Within r²SCAN, Hf5Nb [#189] is found to have a worst-axis resistivity scaling figure of merit ρ0 × λ of 18.1 ×10⁻¹⁶ Ω m².
Within r²SCAN, Ti5Bi [P-62m] is found to have a formation energy per atom of -0.02 eV atom⁻¹.
CrRu3 [P63/mmc] was studied in r²SCAN, where its T_Curie equals 1150 K, its magnetic transition temperature (MFA) equals 1340 K, its θCW equals 1340 K and its magnon bandwidth equals 401 meV.
PbSb2O6 [P-31m] was studied in r²SCAN, where its pressure coefficient of the band gap dE_g/dP equals -17.8 meV/GPa, its calculated bandgap volume deformation potential αV equals 1.67 eV, its calculated volume deformation potential of the minimum direct band gap equals 1.41 eV and its inverse volume compressibility equals 93.8 GPa.
Hf3Ni2CuAl3 [#189] was studied in r²SCAN, where its electric field gradient Vzz at Al equals -1.04 ×10²¹ V/m², its quadrupole asymmetry parameter for aluminum equals 0.93, its Al NQCC (absolute value) equals 3.68 MHz and its highest ν_NQR(Al) equals 0.983 MHz.
Na3EuBr6 [#146] was studied in r²SCAN+rVV10, where its ab-plane effective electron mass equals 9.8 m₀ and its me* along c equals 20 m₀.
Within HSE06, CrP2S7 [#5] is found to have a calculated Eg (one spin channel) of 3.20 eV.
Within r²SCAN, BaFe2OS2 [Pmmn] is found to have an electron effective mass for density of states calculations of 5.3 m₀, a conduction band effective density of states Nc at 300 K of 3.1e+20 per cm³, an energy separation to the next conduction band of the same spin of 0.00 eV, a hole effective mass mp* of 10 m₀, a hole density-of-states effective mass of 15 m₀ and a hole effective density of states (Nv) at 300 K of 1.4e+21 per cm³.
Ca2Au15Bi2 [#166] was studied in r²SCAN, where its mean atomic volume equals 20.7 Å^3/atom.
SrRhIrB2 [I-4m2] was studied in r²SCAN, where its real part of the dielectric function at 633 nm equals 4.1 and its ε″(633 nm) equals 11.
Na2LaScTe4 [P2/m] was studied in r²SCAN+rVV10, where its lanthanum 5d occupation number per atom equals 1.9, its lanthanum 4f occupation number per atom equals 0.2, its occupied La 4f band centre relative to the VBM equals -1.03 eV, its scandium 3d occupation number per atom equals 1.6, its occupied Sc 3d band centre relative to the VBM equals -1.85 eV and its tellurium 5s occupation number per atom equals 1.8.
Within r²SCAN, Pd4InBi [#12] is found to have a color coordinate L* of 82, a CIELAB red-green coordinate a* of 0.00, a color parameter b* of 10 and a C* (CIELAB color) of 10.
TiVSn [#139] was studied in r²SCAN, where its electronic density of states N(EF) with SO coupling equals 0.50 per eV per atom.
Within r²SCAN+rVV10, Sr2ZnSbAs [#36] is found to have a 44 component of the elastic stiffness tensor in Voigt notation of 23.3 GPa, a 55 component of the elastic stiffness tensor in Voigt notation of 28.2 GPa and a 66 component of the elastic stiffness tensor in Voigt notation of 33.0 GPa.
K4Ti3S14 [#15] was studied in r²SCAN with spin–orbit coupling, where its Eg (r2SCAN+SOC) equals 1.45 eV.
Within r²SCAN, CaLaIrGa [#38] (remark: metallic, and in good metals electrons carry most of the heat) is found to have an electronic heat conductivity λe at 300 K by the Wiedemann–Franz–Lorenz law of 13 W/m-K, a ratio of bulk modulus to shear modulus of 2.36, a speed of longitudinal sound waves of 3.62 km s⁻¹, a shear wave velocity of 1.88 km s⁻¹, a mean sound velocity vm of 2.11 km s⁻¹, a Debye temperature (ΘD) of 215 K and a minimum phonon thermal conductivity of 0.48 W/m-K.
Within r²SCAN+U, K3NpTi2O8 [#164] is found to have a formation energy per atom of -2.85 eV atom⁻¹.
Within r²SCAN, Zn3Ga2 [#166] is found to have a R at λ = 450 nm of 91 %, a R at λ = 550 nm of 91 %, a R at λ = 633 nm of 90 % and a R at λ = 650 nm of 90 %.
Ba2LaF8 [#139] was studied in r²SCAN, where its Bader partial charge averaged over Ba sites equals 1.74 e, its Bader partial charge averaged over La sites equals 2.39 e and its Bader partial charge averaged over F sites equals -0.73 e.
Within r²SCAN, RhPS [#198] is found to have an average electron effective mass of 1.60 m₀.
Pd5Zn2Sb [Fmm2] was studied in r²SCAN, where its real part of the dielectric function at 633 nm equals -6.4 and its ε″(633 nm) equals 17.
RbLi2PSe4 [I-42m] was studied in r²SCAN+rVV10, where its closest P–Se contact distance equals 2.21 Å, its closest Li–Se contact distance equals 2.67 Å and its closest Rb–Se contact distance equals 3.32 Å.
RhPd3Ge2 [#26] was studied in r²SCAN, where its R at λ = 450 nm equals 50 %, its R at λ = 550 nm equals 52 %, its R at λ = 633 nm equals 55 % and its R at λ = 650 nm equals 55 %.
CsPtTeO6 [#149] was studied in r²SCAN, where its total magnetic moment per atom equals 0.11 Bohr magnetons per atom.